First-principles data

- Al₇Cu₂Ni₃Pt₂ in Amm2: DFT (PBEsol) formation energy -0.63 eV/atom
- Au₄LaBa in P6/mmm: r²SCAN+SOC (remark: doubtful: it includes the strain energy of another functional's geometry) formation energy -0.86 eV/atom
- UBC (uranium borocarbide) in Cmcm: r2SCAN meta-GGA formation energy -0.53 eV/atom
- Ti4CO3 in Pm-3m: WC (remark: doubtful: it includes the strain energy of another functional's geometry) formation energy -2.13 eV/atom
- FeY₂C₂ in C2/m: HSE06 hybrid DFT (remark: doubtful: it includes the strain energy of another functional's geometry) formation energy -0.24 eV/atom
- K₂N₂F in C2/m: DFT (PBEsol) formation energy -1.17 eV/atom
- ordered AlAs₀.₂₅P₀.₇₅ in Pm3̄m: r2SCAN meta-GGA formation energy -0.33 eV/atom
- Co5Ga4Ge in P4/mmm: DFT (PBEsol) formation energy -0.29 eV/atom
- AlCoTi in I4mm: DFT-LDA (remark: doubtful: it includes the strain energy of another functional's geometry) formation energy -0.50 eV/atom
- MgCd4Se2Te3 in R3m: BEEF-vdW (remark: doubtful: it includes the strain energy of another functional's geometry) formation energy -0.58 eV/atom
- ordered In₀.₂₅Ga₀.₇₅P in Pm3̄m: HSE06 hybrid DFT formation energy 0.04 eV/atom
- Pd₂PtHf in P4/mmm: HSE06 hybrid DFT (remark: doubtful: it includes the strain energy of another functional's geometry) formation energy -1.13 eV/atom
- RbCrSe2 in P-3m1: DFT (PBEsol) formation energy -0.76 eV/atom
- K2CeCu2S4 in C2/m: PET-OMat-S (machine-learned potential) formation energy -1.20 eV/atom
- GaNi₂La₂ in Cmmm: PET-OMat-S (machine-learned potential) formation energy -0.46 eV/atom
- Na₄KCs₃Se₂Te₂ in I4mm: PBEsol+D3(BJ) (remark: doubtful: it includes the strain energy of another functional's geometry) formation energy -1.21 eV/atom
- ScInAl2N4 in R-3m: DFT (PBEsol) formation energy -1.04 eV/atom
- MgGa2Te4 in I-42m: OFR2 (remark: doubtful: it includes the strain energy of another functional's geometry) formation energy -0.50 eV/atom
- Zn₄HgSe₂Te₃ in R3m: DFT (PBEsol) formation energy -0.39 eV/atom
- Co2PtNi6 in C2/m: BEEF-vdW (remark: doubtful: it includes the strain energy of another functional's geometry) formation energy 0.01 eV/atom
- Pd₇ZrAs₂ in I4/mmm: r2SCAN meta-GGA formation energy -0.57 eV/atom
- Al₃RuSc₂ in P6₃/mmc: r2SCAN meta-GGA formation energy -0.71 eV/atom
- AlLaSiO₅ in C2/c: SevenNet-l3i5+D3(BJ) (machine-learned potential) formation energy -3.22 eV/atom
- VMoSeTe₃ in C2/m, isolated sheet, 1-layer-thick film: r²SCAN+rVV10 (remark: doubtful: it includes the strain energy of another functional's geometry) formation energy -0.33 eV/atom
- SrAs₂Se₂S₂ in P1: HSE06 hybrid DFT formation energy -0.71 eV/atom
- Al₃Ga₅Se₇S in P3m1: r²SCAN+rVV10 (remark: doubtful: it includes the strain energy of another functional's geometry) formation energy -0.75 eV/atom
- ordered Pd₅Zn₀.₂₅Cd₀.₇₅ in I4/mmm: MACE-MPA-0 (machine-learned potential) formation energy -0.14 eV/atom
- Zn₃Cu₂Au₃ in P6̄2m: r2SCAN meta-GGA formation energy -0.14 eV/atom
- Zr3TaW8 in P3m1: r²SCAN+SOC (remark: doubtful: it includes the strain energy of another functional's geometry) formation energy -0.06 eV/atom
- RhNaS₂ in P3̄m1: HSE06 hybrid DFT formation energy -0.98 eV/atom
- SnInBr₃ in R3̄: HSE06 hybrid DFT (remark: doubtful: it includes the strain energy of another functional's geometry) formation energy -0.80 eV/atom
- keatite (silicon dioxide): DFT-LDA (remark: doubtful: it includes the strain energy of another functional's geometry) formation energy -3.13 eV/atom; vs observed: SiO2 (phase not stated): formation enthalpy -911 kJ/mol, or -3.15 eV/atom